Computed values

crystal, symmetry, system, method, result
AcCuAsH, P3m1, -, DFT (r2SCAN), average Bader volume of Ac 23.8 Å^3; average Bader volume of Cu 14.4 Å^3; average Bader volume of As 27.0 Å^3; average Bader volume of H 6.9 Å^3
Au5Si2Te7, C2, -, r²SCAN+rVV10, enthalpy of formation 0.01 eV/atom
Bi4InTe7, P-3m1, -, r²SCAN+rVV10, imaginary part of the dielectric constant due to interband transitions at 0.5 eV 0.22; imaginary part of the dielectric constant due to interband transitions at 0.75 eV 3.4; imaginary part of the dielectric constant due to interband transitions at 1 eV 20; imaginary part of the dielectric constant due to interband transitions at 1.25 eV 34; imaginary part of the dielectric constant due to interband transitions at 1.5 eV 32; imaginary part of the dielectric constant due to interband transitions at 2 eV 37
C15H13Cl2NOS, P-1, -, r²SCAN+rVV10, volume 10.4 A^3/atom
AuRu6Nb5, Immm, 99Ru Mössbauer spectrum, DFT (r2SCAN), average Mössbauer isomer shift (IS) referenced to ruthenium metal -0.09 mm/s
Ti8C5O3, R-3m, -, DFT (r2SCAN), reflectance at 450 nm 31 %; reflectance at 550 nm 37 %; reflectance at 633 nm 44 %; reflectance at 650 nm 45 %
AlCuSc3, Cmcm, -, DFT (r2SCAN), Sc-3d N(E_F) per eV per Sc atom 0.78; Cu-3d N(E_F) per eV per Cu atom 0.18; Al-3p N(E_F) per eV per Al atom 0.41
La2GeWO8, I-4, -, DFT (r2SCAN), volume 13.7 A^3/atom
CoSb2S2O4F12, P-1, -, hybrid DFT (HSE06), maximum absolute site-projected moment within Co spheres 2.66 Bohr magnetons
Cu6Zn8Si, R-3, -, DFT (r2SCAN), ε_1 at 633 nm -14; imaginary relative permittivity (2nk) at 633 nm 18
CrCuTl2S4, Fddd, -, DFT (r2SCAN), net magnetization 0.060 T; electron spin polarisation at ε_F 100 %
La6P2SeS3, C2/m, -, r²SCAN+rVV10, volume-normalised absorption cross-section of a small spherical particle in water over 400–700 nm 12 μm²/μm³; volume-normalised absorption cross-section of a small spherical particle in water over 700–1350 nm 32 μm²/μm³
La4N, Pm-3m, -, r²SCAN+rVV10, plasma frequency ω_p 3.17 eV; root-mean-square Fermi velocity 3.66 ×10⁵ m/s; product of electrical resistivity ρ and carrier mean free path λ 19.4 ×10⁻¹⁶ Ω m²
BiS2 (bismuth disulfide), C2/m, -, r²SCAN+rVV10, in-plane conduction-band effective mass 0.27 mₑ; density-of-states mass of conduction electrons 0.74 mₑ; effective DOS N_c (T = 300 K) 1.6e+19 per cm³; energy separation to the next conduction band 1.29 eV; m_h 0.94 mₑ; hole mass m_h along the layers 0.69 mₑ
Sr7CaMn4Fe4O24, R3m, -, r²SCAN+U, calcium electric field gradient (V_zz) 0.00 ×10²¹ V/m²
CrInSbO6, P42nm, -, hybrid DFT (HSE06), maximum absolute site-projected moment within Cr spheres 1.75 Bohr magnetons